Simulation summary

Calculations on a surface Ga atom (bonded to 5 O; 1.7 Å below the adsorbate-free surface's top heavy atom) beside reacted SiHMe3 (split into C3H9Si (on O) and H (on Ga)) on bare (010) β-Ga2O3 (coverage 0.73 per nm²) with PBEsol ΔSCF on r2SCAN+rVV10 geometries (remark: its lab check passed, but had no case like this; the surface is metastable, as it has a lower form; other products may be lower) yield a XPS chemical shift of Ga 2p3/2 from the substrate component of 0.06 eV.

Calculations on a surface Ga atom (bonded to 3 As, and to F of the adsorbate; 2.7 Å below the adsorbate-free surface's top heavy atom) beside reacted NF3 (split into F2N (on As) and F (on Ga and In)) on bare In0.5Ga0.5As(110) surface (coverage 0.69 per nm²) with HSE06 ΔSCF on r2SCAN+rVV10 geometries (remark: its lab check passed, but had no case like this; the alloy is an ordered stand-in; other products may be lower) yield a XPS chemical shift of Ga 2p3/2 from the substrate component of 0.32 eV.

With PBEsol ΔSCF on r2SCAN+rVV10 geometries, we obtain for a Ga atom (in C2H4Ga; bonded to 2 C, and to 2 O of the surface) of the adsorbed product of the step O-GaEt2* → O-Ga(CH2CH2)* + C2H6 (earlier: GaEt3 binds at O-H and loses Et as C2H6) on α-cristobalite SiO2(101) with 4.9 single silanols per nm² (coverage 0.61 per nm²) (remark: not checked against measurements; the product may have lower forms) a Ga 2p3/2 core-level shift (CLS) vs. gas-phase TEGa Ga bonded to 3 C of 0.35 eV.

Calculations on a surface Ga atom (bonded to 3 N, and to N of the adsorbate; 0.1 Å below the adsorbate-free surface's top heavy atom) beside reacted NF3 (split into N2 (with N from the slab, on Ga) and 3 × F (on Ga)) on bare GaN(10-10) surface (coverage 1.01 per nm²) with HSE06 ΔSCF on r2SCAN+rVV10 geometries (remark: its lab check passed, but had no case like this; other products may be lower) yield a XPS chemical shift of Ga 2p3/2 from the substrate component of 1.26 eV.